Calculations on Cu3SeCl2(010) (Imm2, orthorhombic) with DFT-r2SCAN yield a work function φ of 5.4 eV.
With DFT-r2SCAN, we obtain for Ni2IrPt(0001) (R-3m, rhombohedral) a work function φ of 5.1 eV.